DFT results

Y2IrSi (space group Amm2), (010) surface, 4.1 Å film
functional: optB88-vdW
N(E) within ~0.2 eV of EF: 0.885 states/eV per atom

Pd4Cu5(100) slab (space group I4/mmm), 8.0 Å film
functional: WC
N(E) within ~0.2 eV of EF: 0.639 states/eV per atom

Sr3Al2Ge2 (space group Immm)
functional: r²SCAN
N(E) within ~0.2 eV of EF: 0.254 states/eV per atom

Au2CuSn4 (space group C2/m), (001) surface, 5.9 Å film
functional: rev-vdW-DF2
N(E) within ~0.2 eV of EF: 0.387 states/eV per atom

Ba4Sr2Ca3(010) slab (space group C2/m), 4.7 Å film
functional: HISS
remark: doubtful
N(E) within ~0.2 eV of EF: 1.360 states/eV per atom

NbPt4Pd2, (110)-oriented film, about 11 Å thick (on the ordered crystal's own axes), with Au for the outermost Pd
functional: GGA-PBEsol
N(E) within ~0.2 eV of EF: 0.682 states/eV per atom

Rh3Ga (space group Pmmn)
functional: r²SCAN
N(E) within ~0.2 eV of EF: 0.836 states/eV per atom

Os2B3(10-10) slab (space group P63/mmc), 5.1 Å film
functional: BEEF-vdW
remark: doubtful
N(E) within ~0.2 eV of EF: 0.477 states/eV per atom